Computed values

Ta2W3Mo4 (space group P-3m1), (11-20) surface, 6.7 Å film / DFT-r2SCAN / density of states N(E) averaged over approximately EF ± 0.2 eV: 0.882 states/eV per atom
Ta8Ag (space group I4/mmm), In substituting for Ag, 1 in 5 / DFT-r2SCAN / unit-cell parameter a: 9.715 Å / unit-cell parameter c: 3.439 Å / average distance from the impurity site to the 14 nearest atoms: 3.081 Å / volume change per atom: 0.474 %
Ti3Ir2Ge3 (space group P-62m), (10-10) surface, 12.2 Å film / optB88-vdW / vacuum work function: 4.87 eV
PdRhSe3 (space group R-3, no. 148), (10-10)-oriented surface, 3.7 Å film / optB88-vdW / EA: 4.94 eV
TiCrAs (space group P-62m, no. 189), (10-10)-oriented surface, 5.7 Å film / DFT-r2SCAN (remark: doubtful) / density of states N(E) averaged over approximately EF ± 0.2 eV: 0.461 states/eV per atom / spin polarization around the Fermi energy: -26.51 % / maximum spin magnetic moment on a single atom: 2.992 μ_B
Pb2Sn2Se3Te (space group Pmmm, no. 47), neutral missing tellurium atom, 32-atom cell, from the pure elements / DFT-HSE06 (remark: doubtful: it includes the strain energy of another functional's geometry) / defect formation enthalpy ΔHf: 2.05 eV
CaCuBi (space group P4/nmm, no. 129), (100)-oriented surface, 11.3 Å film / DFT-r2SCAN / surface energy per unit area: 0.68 J/m2
BaGa (space group I4/mmm), (100) surface, 7.3 Å film / DFT-r2SCAN / vacuum work function: 2.84 eV
Ga5P4As (space group I-4m2, no. 119), (100)-oriented surface, 5.8 Å film / DFT-HSE06 / EA: 4.74 eV
V7Co (space group I4/mmm, no. 139) / DFT-HSE06 / calculated bandgap: 0.00 eV
Al3PAs2 (space group Imm2, no. 44), aluminum-site germanium (next to 2 As and 2 P), 1 in 15 / DFT (LDA) / calculated widest band gap in the vicinity of the Fermi level: 1.249 eV / calculated energy of the lowest unoccupied state relative to the highest occupied state: 0.000 eV
Zr2PdZn2 (space group P4/mbm, no. 127), neutral zinc antisite on the palladium site, 30-atom cell, from the pure elements / r2SCAN+SOC (remark: doubtful: it includes the strain energy of another functional's geometry) / defect formation enthalpy ΔHf: 0.68 eV